Computed values

compound, system, functional, remark, "ε(+2/+1) − E_VBM, ZnO [eV]"
O vacancy with 2 N in place of 2 O beside it near the interface of amorphous Al2O3 on ZnO(11-20), 0.5 Å into the a-Al2O3 from interface 1, HSE, one site in one model; the glass itself may hold the carrier; a nearby site is lower; a lower state of another sort isn't counted; this method missed its lab check, 0.31